With B3LYP-D4/C-PCM, we obtain for the second intermediate (Int2) in aqueous OH⁻ cleavage of the Si-Si bond in the Si(SiH3)2(OH)-SiH3 silicon cluster model (2 further explicit waters, etchant at 1 mol/L, associative path; at this point: with the bond broken and a new group on the center) a Si-Si distance (bond to the leaving group) of 4.079 Å.

Calculations on the second transition state in the aqueous oxidation of the Si-Si bond of SiH2-Si on an edge of a ten-atom cage cut from silicon and capped with H, as on a (100) face (a cluster model of silicon) by H2O2 with NH3 (3 further explicit waters, etchant at 1 mol/L, its parts already together, multistep oxidation; at this point: Si-O forms, Si-Si breaks, O-O breaks and H transfer) with B3LYP-D4/C-PCM yield a Si-Si distance (bond to the leaving group) of 2.520 Å and a magnitude of the imaginary frequency of 505 cm-1.

With B3LYP-D4/C-PCM, we obtain for the first transition state in the aqueous oxidation of the Si-Si bond of SiH2(OH)-SiH3 (a cluster model of silicon) by H2O2 with HCl (3 further explicit waters, etchant at 1 mol/L, its parts already together, multistep oxidation; at this point: Si-O forms and H transfer) a Si-Si distance (bond to the leaving group) of 2.353 Å, a magnitude of the imaginary frequency of 460 cm-1, a Si-O distance (forming bond) of 2.614 Å and an angle between the forming bond and the bond to the leaving group of 82 degrees.

Calculations on the second intermediate in the aqueous cleavage of the Si-Si bond of SiF3-Si(SiH3)(GeH3)2 (a cluster model of SiGe) by OH⁻ (3 further explicit waters, etchant at 1 mol/L, associative path; at this point: with the bond broken and a new group on the center) with B3LYP-D4/C-PCM yield a Si-Si distance (bond to the leaving group) of 4.202 Å, a Si-O distance (new bond) of 1.581 Å and an angle between the new bond and the bond to the leaving group of 78 degrees.

Calculations on the fourth transition state in the aqueous cleavage of the Si-Si bond of SiF3-SiH3 (a cluster model of silicon) by NH2O⁻ (3 further explicit waters, etchant at 1 mol/L, associative path; at this point: Si-O forms) with B3LYP-D4/C-PCM yield a Si-Si distance (bond to the leaving group) of 2.358 Å, a magnitude of the imaginary frequency of 101 cm-1, a Si-O distance (forming bond) of 2.434 Å and an angle between the forming bond and the bond to the leaving group of 78 degrees.

Calculations on the intermediate in the aqueous cleavage of the Si-Si bond of SiH(OH)-Si on an edge of a ten-atom cage cut from silicon and capped with H, as on a (100) face (a cluster model of silicon) by acid hydrolysis with H3O⁺ (3 further explicit waters, etchant at 1 mol/L, direct path with no adduct; at this point: with the bond broken and a new group on the center) with B3LYP-D4/C-PCM yield a Si-Si distance (bond to the leaving group) of 4.056 Å.